Computed values

CuZn₂Al (100) [I4/mmm, No. 139], 3.8 Å thin film
functional: DFT (PBEsol)
surface energy per unit area: 1.2 J/m^2

NbTe4 [P4/mcc], (100) surface, 6.5 Å film
functional: r²SCAN+SOC
surface energy per unit area: 0.1 J/m^2

Ta₄CoSi (101) [P4/mcc, No. 124], 3.9 Å thin film
functional: DFT (PBEsol)
surface energy per unit area: 2.9 J/m^2

Ti₂NbMo₃ (010) [Amm2, No. 38], 4.4 Å thin film
functional: DFT (PBEsol)
surface energy per unit area: 2.5 J/m^2